Calculated properties

Calculations on a (110) slab of Cu$_2$Se$_4$SnTl$_2$ (No. 42) (film thickness 16.0 Å) with HSE06 (remark: doubtful: the cells may differ in a second way, such as a distortion that only some of them made, so their differences needn't come from the stated change) yield a calculated bandgap of 1.48 eV. Calculations on BeHgS$_2$ (No. 31) with r2SCAN yield an electron effective mass of 0.24 m_e. With r2SCAN, we obtain for silicon replacing gallium (site 3 of 3) in Ga$_4$IrLa$_2$Pt$_3$ (No. 21) (1-in-12 replacement) a density of electronic states g(E) within roughly 0.4 eV on either side of the Fermi level of 0.523 states/eV per atom. With r²SCAN-L, we obtain for a (110) slab of HgS$_3$Sn$_2$ (No. 139) (film thickness 11.5 Å) (remark: doubtful: it includes the strain energy of another functional's geometry) a surface energy σ of 0.01 J/m2. Calculations on FePdMnNi (C2/m) with r2SCAN yield a calculated bandgap of 0.00 eV. Calculations on nickel replacing iron in Al$_2$FeRh$_3$ (No. 123) (1-in-4 replacement) with SOGGA yield a density of electronic states g(E) within roughly 0.4 eV on either side of the Fermi level of 0.527 states/eV per atom, a near-E$_F$ spin polarization of -47.12 %, a net magnetic moment of the simulation cell (spin only) of 13.97 μ_B and a largest local magnetic moment (spin contribution) of 3.200 μ_B. With PET-OMat-S (machine-learned potential), we obtain for S$_4$SbSc$_4$ (No. 12) a G$_{VRH}$ of 40.03 GPa, an E$_{VRH}$ of 99.59 GPa, a highest Gamma-point phonon wavenumber of the calculated cell of 315.8 cm^-1, a Poisson's ratio (Voigt–Reuss–Hill average) of 0.244, a polycrystalline longitudinal sound velocity of 5.709 km/s and a transverse wave speed c$_T$ in a polycrystalline solid of 3.322 km/s. With r²SCAN+D3(BJ), we obtain for neutral hydrogen in an interstitial position in ordered PtS$_{0.25}$Se$_{1.75}$ (No. 156) (36-atom cell, μ$_i$ = μ$_i$(pure element)) an energy of formation of 0.73 eV. With OFR2, we obtain for HfS$_6$TaZr (No. 156) a density of electronic states g(E) within roughly 0.4 eV on either side of the Fermi level of 0.274 states/eV per atom. Calculations on SbSc (No. 194) with PBEsol (remark: doubtful) yield a density of electronic states g(E) within roughly 0.4 eV on either side of the Fermi level of 0.240 states/eV per atom. Calculations on a (100) slab of MgN$_4$WZn$_2$ (No. 121) (film thickness 11.7 Å) with HISS yield an electron affinity (EA) of 5.14 eV. With PBEsol, we obtain for a neutral missing nitrogen atom (next to 2 Ta) in La$_2$N$_3$OTa (No. 71) (supercell of 35 atoms) (remark: doubtful) a net magnetic moment of the simulation cell (spin only) of 0.132 μ_B and a largest local magnetic moment (spin contribution) of 0.004 μ_B. With GW (G₀W₀@PBEsol), we obtain for AgAuCs$_6$O$_2$ (No. 187) a calculated bandgap of 2.26 eV. With rMS-RPBEl, we obtain for bismuth replacing selenium (site 3 of 3) in BaSe$_3$ (No. 7) (1-in-24 replacement) (remark: doubtful: it includes the strain energy of another functional's geometry) a substitutional energy of 1.25 eV. With r²SCAN+D4, we obtain for Cd$_2$ORb$_2$Se$_2$ (No. 12) (remark: doubtful: it includes the strain energy of another functional's geometry) a formation energy per atom of -1.18 eV/atom. Calculations on CaLiPtSr (No. 8) with SCAN yield a density of electronic states g(E) within roughly 0.4 eV on either side of the Fermi level of 0.529 states/eV per atom.